Calculated properties

## SiGe7 in P-43m, No. 215
PET-OMAD-S (machine-learned potential) results
bulk modulus B: 67 GPa

## Sb4Se2STe3 in C2/m, No. 12
SevenNet-l3i5 (machine-learned potential) results
bulk modulus B: 13 GPa

## PtPdSi2 in Pmn21, No. 31
PET-OMat-S (machine-learned potential) results
bulk modulus B: 158 GPa

## In2PSb in P3m1, No. 156
GGA-PBE results
bulk modulus B: 45 GPa

## SnGeSi4 in Imm2
SevenNet-l3i5 (machine-learned potential) results
bulk modulus B: 66 GPa

## HfWZr4Ti2N8 in I4/mmm, No. 139
PET-OMat-S (machine-learned potential) results
bulk modulus B: 261 GPa

## ZrCo6Si5Ge in P6mm
PET-OMat-S (machine-learned potential) results
bulk modulus B: 194 GPa

## Sr4Te3S in Pm-3m, No. 221
r²SCAN results
bulk modulus B: 38 GPa

## Cs2RbTaO8 in I-42m, No. 121
MACE-MPA-0 (machine-learned potential) results
bulk modulus B: 34 GPa

## MgZnSe2 in P3m1, No. 156
MACE-MPA-0 (machine-learned potential) results
bulk modulus B: 51 GPa

## ZrSnO4 in P21/c, No. 14
r2SCAN+rVV10 results
bulk modulus B: 242 GPa

## CsRbZn2Br6 in P-6m2
GGA-PBEsol results
bulk modulus B: 16 GPa

## Nb2CO in P-62m
MACE-MPA-0 (machine-learned potential) results
bulk modulus B: 204 GPa

## MoGaSi in P3212, No. 153
PET-OMAD-S (machine-learned potential) results
bulk modulus B: 176 GPa

## CdZn2SeTe2 in P3m1, No. 156
PET-MAD-S 1.6 (machine-learned potential) results
bulk modulus B: 45 GPa

## Ba2BiPbO6 in C2/m, No. 12
MACE-MPA-0 (machine-learned potential) results
bulk modulus B: 98 GPa

## PdNi3 in Pmmn
PET-OMat-S (machine-learned potential) results
bulk modulus B: 186 GPa

## AlGa2B3N3As3 in P-62m
PBE+D3(BJ) results
bulk modulus B: 77 GPa

## Na3Y3Se5S in Cm, No. 8
SevenNet-0 (machine-learned potential) results
bulk modulus B: 37 GPa

## Hf2ZrS6 in C2/m, No. 12
PET-OMAD-S+D3(BJ) (machine-learned potential) results
bulk modulus B: 49 GPa

## Si4SnGe3 in P-43m
r²SCAN results
bulk modulus B: 78 GPa

## luzonite AlGa3As4
PW91 results
bulk modulus B: 65 GPa

## Sc2InGa3Al6P12 in P1, No. 1
GFN1-xTB (tight binding) results
bulk modulus B: 70 GPa

## PtPd3Ni2Si3 in Amm2, No. 38
GGA-PBEsol results
bulk modulus B: 212 GPa